First-principles data

When CoCu2Ge [Pmmn] is calculated with r²SCAN, the shear modulus G is 52 GPa and the E is 140 GPa.
We ran r²SCAN on IrGd2O6 [P2_12_12_1] and found that its shear modulus G is 59 GPa and its E is 155 GPa.